Computed values

DFT (r2SCAN) run on Sr2RuNbO6 in P21/c, (010) surface finished: surface energy = 1.38 J/m²
r2SCAN+rVV10 run on Pb4SnTe5 (lead tin telluride) in I4/mmm, (112) slab finished: surface energy = 0.35 J/m²
DFT (r2SCAN) run on IrB (iridium boride) in P-6m2, (10-10) slab finished: surface energy = 1.98 J/m²
DFT (r2SCAN) run on Bi3Ru3O11 in Pn-3, (100) surface (remark: perhaps lowered by a distortion) finished: surface energy = 0.90 J/m²